Computed values

copper cadmium tin sulphide (Cu2CdSnS4) (I-4), (2 1 3)-oriented surface / r2SCAN+rVV10 (remark: may be polar) / specific surface energy 0.66 J m-2
fcc actinium, nonmagnetic calculation / r²SCAN / formation energy from the elements 0.00 eV per atom
Sm3ReO8 (P21/c) / HSE06 (remark: 4f levels left out) / computed lowest direct bandgap 3.09 eV
RbSeS (C2/c) / r2SCAN+rVV10 / shear modulus μ 4 GPa / elastic modulus 12 GPa
tungsten triboride (WB3) (P-3m1), (10-11)-oriented surface / r²SCAN / specific surface energy 3.29 J m-2
Li17Zn15N16 (Cmm2) / r²SCAN / net spin moment 0.00 μB/atom
OsAl (Pm-3m) / r²SCAN / mass per unit volume 13.40 g/cc / E_hull (compound itself excluded from the hull) 30 meV per atom / atomization energy per atom 6.30 eV per atom / total DOS at the Fermi energy 0.62 per eV per atom; vs measured: density = 13.288 g/cm³ (X-ray)
Sr3PtHfSnO9 (P21/c) / r²SCAN / mass per unit volume 7.61 g/cc / E_hull (compound itself excluded from the hull) 12 meV per atom / atomization energy per atom 5.70 eV per atom